First-principles data

Mg2Y6C (C2/m), (110) surface, 11.4 Å film | PET-MAD-S 1.6 (machine-learned potential) (remark: doubtful) | surface energy: 0.95 J/m²
Cs2AlGaC4O12 (P-1, no. 2) | DFT (LDA) (remark: doubtful: it includes the strain energy of another functional's geometry) | formation energy: -2.08 eV per atom
LaPdCuGa (R3m, no. 160), (11-20) slab, 4.3 Å film | hybrid DFT (HSE06) | theoretical band gap: 0.00 eV
Fe3Al2Si3 (P-1, no. 2), Sn_Al (15-fold site), 1 in 8 | GAM | theoretical gap between filled and empty levels: 0.000 eV
RbKNaSb (P-3m1, no. 164), As_Sb, 1 in 8 | hybrid DFT (HSE06) | theoretical widest gap near the Fermi level: 0.836 eV | theoretical gap between filled and empty levels: 0.836 eV
In3GaAl3N7 (Cm, no. 8), P_N (site 7 of 7), 1 in 21 | DFT (r2SCAN) | lattice constant a: 14.47 Å | lattice constant b: 3.305 Å | lattice constant c: 8.144 Å | mean distance from the doped site to its 4 nearest neighbours: 2.302 Å | change in volume per atom: 2.958 %
TaAs2 (tantalum diarsenide) (C2/m, no. 12), V_As[0] (6-fold site), 36-atom cell, Ta-rich | PET-OMat-S+D3(BJ) (machine-learned potential) | formation energy: 2.01 eV
HfIrAl2 (Cmcm), (010) surface, 4.8 Å film | DFT (PBEsol) | surface energy: 2.05 J/m²
Ag2LiPO4 (I-4, no. 82) | DFT (PBEsol) (remark: doubtful: the cell is unstable against strain in DFT) | elastic constant C11: 100.3 GPa | elastic constant C12: 105.2 GPa | elastic constant C13: 68.82 GPa | elastic constant C33: 88.18 GPa | elastic constant C44: -1.00 GPa
TiNi5 (Cmmm) | EAM (force field) | bulk modulus: 158 GPa
SnS2 (tin disulfide) (I-42d, no. 122), (110) slab, 6.1 Å film | hybrid DFT (HSE06) | theoretical smallest direct gap: 2.144 eV [expt.: bulk SnS2 (CdI2 type (C6), P-3m1): smallest direct gap 2.88 eV (direct transition, optical absorption)]
BaAgBiTe3 (P21/m, no. 11) | DFT (PBEsol) | formation energy: -0.71 eV per atom